Simulation summary

We ran r2SCAN on Sb at the coincidence interface of Cu(111) with Ti-terminated TiN(111) (most stable site, one solute atom per 0.66 nm², matched at 4:3 surface cells, rotated by 30°, TiN strained by -2.4% and -2.4%) (remark: an idealized interface, with no sites tried inside the TiN) and found that its shortest Sb-Cu distance from the solute is 2.51 angstrom, its shortest Sb-Ti distance from the solute is 2.82 angstrom, its Bader charge on the Sb solute atom is -0.46 e and its volume of the Voronoi polyhedron around the Sb solute is 13.5 Å3.